Calculated properties

## GaTaO4 (gallium orthotantalate) (space group Pnc2)
r2SCAN meta-GGA results
high-frequency dielectric constant ε_∞: 4.70
ionic dielectric constant: 18.1
refractive index n: 2.17
birefringence: 0.097
reflectivity below the band gap: 0.136
electronic polarisability: 8.42 Å³ per formula unit

## BaGeV2O8 (space group C2/m)
HSE06 hybrid DFT results
high-frequency dielectric constant ε_∞: 3.42
refractive index n: 1.85
birefringence: 0.066
reflectivity below the band gap: 0.089
electronic polarisability: 18.7 Å³ per formula unit